First-principles data

1. the aqueous equilibrium [ReO3(OH)(H2O)] + C2H4O2 ⇌ [ReO3(C2H4O2)(OH)] + H2O, ligand, in any protonation state: acetate: r2SCAN-D4/SMD//B3LYP-D4 with no outer waters (remark: not checked against measurements, and ωB97M-V/SMD's mean absolute error on binding constants is 9.3 log units) log10(Keq) at T = 25 °C -1.9
2. aqueous equilibrium [Hf(OH)4(H2O)2] + C4H4O4 + H2O ⇌ [Hf(C4H2O4)(OH)2(H2O)5], ligand, in any protonation state: maleate: PBE0-D3(BJ)/SMD//B3LYP-D4 with 12 explicit outer waters (remark: not checked against measurements, and ωB97M-V/SMD's mean absolute error on binding constants is 2.5 log units) log10(Keq) at T = 25 °C 5.7
3. reaction of [Hf(HPO4)(OH)4(H2O)]²⁻ with H3PO4 in water to give [Hf(HPO4)(H2PO4)(OH)3(H2O)]²⁻ and H2O, ligand, in any protonation state: phosphate: ωB97M-V/C-PCM//B3LYP-D4 with no outer waters (remark: not checked against measurements, and ωB97M-V/SMD's mean absolute error on binding constants is 9.3 log units) log10(Keq) at T = 25 °C 14.9
4. reaction [TaO(OH)3(H2O)2] + C6H9NO6 ⇌ [Ta(C6H6NO6)(OH)2(H2O)] + 3 H2O in aqueous solution, ligand, in any protonation state: nitrilotriacetate: PBE0-D3(BJ)/SMD//B3LYP-D4 with no outer waters (remark: not checked against measurements, and ωB97M-V/SMD's mean absolute error on binding constants is 9.3 log units) log10(Keq) at T = 25 °C 16.7